Calculated properties

monoclinic ZrO2 (space group P21/c), F on O's site next to Sr on Zr's site, charge 0, spin 1/2, on the O site with 3 Zr at a mean 2.09 Å, about C1 symmetry, nucleus: Zr with 7 O at 2.05 to 2.25 Å, 3.12 Å from the atom with the most spin | r2SCAN on HSE06 geometries (remark: this charge is never the stable one) | ⁹¹Zr nuclear quadrupole coupling constant (NQCC) -22.5 MHz | Voronoi spin population of the atom -0.004 electrons
ordered Hf0.5Zr0.5O2 (space group Pc, #7), H_i-Si_Hf associate, polar orthorhombic phase, Hf and Zr in alternate (001) planes, charge 0, spin 1/2, about C1 symmetry, nucleus: Zr with 7 O at 2.09 to 2.31 Å, 3.3 Å from the atom with the most spin | HSE06 hybrid DFT (remark: this charge is never the stable one) | ⁹¹Zr nuclear quadrupole coupling constant (NQCC) 18.8 MHz | EFG asymmetry parameter η 0.23 | Voronoi spin population of the atom 0.005 electrons | integrated s spin density inside the atomic PAW sphere 0.001 electrons | d-orbital spin population in the atom's PAW sphere 0.003 electrons